MnIrCoSn (F$\bar{4}$3m)
functional: RPA@PBEsol
remark: doubtful: it includes the strain energy of another functional's geometry
ΔH$_f$: -0.27 eV/atom

AgCuMgSiSe4 (I-4)
functional: DFT-HSE06
ΔH$_f$: -0.66 eV/atom

CoZrF$_6$ (I4/m)
functional: DFT-r2SCAN
ΔH$_f$: -3.35 eV/atom

BaY$_2$O$_2$ (I4/mmm)
functional: SevenNet-l3i5 (machine-learned potential)
remark: doubtful: it relaxed to a cell whose proportions differ from the given one's by over 8%
ΔH$_f$: -2.30 eV/atom

CrTiCl$_5$ (Immm)
functional: DFT-r2SCAN
ΔH$_f$: -1.51 eV/atom

PbRu$_2$S$_6$ (P$\bar{3}$1m)
functional: r²SCAN-L
remark: doubtful: it includes the strain energy of another functional's geometry
ΔH$_f$: -0.36 eV/atom

Sc5PSe4 (I4/m)
functional: DFT (LDA)
remark: doubtful: it includes the strain energy of another functional's geometry
ΔH$_f$: -1.79 eV/atom

URu4B (P6/mmm)
functional: MACE-MPA-0 (machine-learned potential)
ΔH$_f$: -0.13 eV/atom

BaMn2N3 (Cmcm)
functional: DFT (LDA)
remark: doubtful: it includes the strain energy of another functional's geometry
ΔH$_f$: -1.06 eV/atom

TiMoIrO$_9$ (P4mm)
functional: DFT-HSE06
remark: doubtful: the cell isn't fully relaxed
ΔH$_f$: -1.24 eV/atom

TmAgSe$_2$ (P$\bar{4}$2$_1$m)
functional: MS-B86bl
remark: doubtful: it includes the strain energy of another functional's geometry
ΔH$_f$: -1.10 eV/atom

HfS$_2$ (P6$_3$/mmc)
functional: PET-MAD-S 1.6 (machine-learned potential)
remark: doubtful: it includes the strain energy of another functional's geometry
ΔH$_f$: -1.58 eV/atom

Ta2NbW2Mo4 (C2/m)
functional: MS0
remark: doubtful: it includes the strain energy of another functional's geometry
ΔH$_f$: -0.14 eV/atom

TaSi$_3$C$_2$Ge$_2$ (P$\bar{4}$m2)
functional: RPA@r²SCAN
ΔH$_f$: 0.17 eV/atom

NbCrP (P-62m)
functional: DFT (LDA)
remark: doubtful: it includes the strain energy of another functional's geometry
ΔH$_f$: -0.81 eV/atom

Au$_3$NbS$_3$Se (R3m)
functional: PET-OMat-S (machine-learned potential)
ΔH$_f$: -0.35 eV/atom

Cu$_2$HgPbS$_3$Se (P1), P1 atomic arrangement with 50% mixed pairs
functional: PET-OMAD-S (machine-learned potential)
ΔH$_f$: -0.22 eV/atom

cubic K$_3$AlF$_6$, starting from the Fm-3m structure
functional: PBEsol+D3(BJ)
ΔH$_f$: -3.34 eV/atom
expt.: K3AlF6 (I41/a): formation enthalpy = -3358.1 kJ/mol

ReNb$_2$WSe$_8$ (Pmm2)
functional: r²SCAN+rVV10
ΔH$_f$: -0.78 eV/atom

ZrSeTe (C2)
functional: DFT (LDA)
remark: doubtful: it includes the strain energy of another functional's geometry
ΔH$_f$: -1.13 eV/atom

Li$_4$Ta$_3$NbO$_{12}$ (Im$\bar{3}$m)
functional: DFT-PBEsol
ΔH$_f$: -2.60 eV/atom

C$_{14}$H$_{12}$N$_2$S$_4$ (P$\bar{1}$)
functional: HSE06+D3(BJ)
remark: doubtful: it includes the strain energy of another functional's geometry
ΔH$_f$: 0.02 eV/atom

ordered Sn$_{0.1}$Ge$_{0.3}$Si$_{0.6}$ (R3m)
functional: vdW-DF3-opt2
remark: doubtful: it includes the strain energy of another functional's geometry
ΔH$_f$: 0.07 eV/atom

AlIn2N3 (Cmc21)
functional: DFT (LDA)
remark: doubtful: it includes the strain energy of another functional's geometry
ΔH$_f$: -0.67 eV/atom